Crystal & Case & Method & Bulk modulus [GPa] & experiment \\
\hline
NTi & with the lattice vectors of ZrN & GGA-PBE & 80 & unstrained NTi (rock-salt, Fm-3m): bulk modulus 318 GPa \\